SnCu2SeS2 (C2/m)
functional: DFT-PBEsol
average nearest-neighbor distance at the 4-coordinate Cu site: 2.327 Å

CuSnBiSb (Pm)
functional: DFT-PBEsol
average nearest-neighbor distance at the 4-coordinate Cu site: 2.573 Å

Cu2SO3 (P2_1/c)
functional: DFT (r2SCAN)
average nearest-neighbor distance at the 4-coordinate Cu site: 2.159 Å

Mg2Cu3ZnO6 (Pm)
functional: r²SCAN+rVV10
average nearest-neighbor distance at the 4-coordinate Cu site: 1.980 Å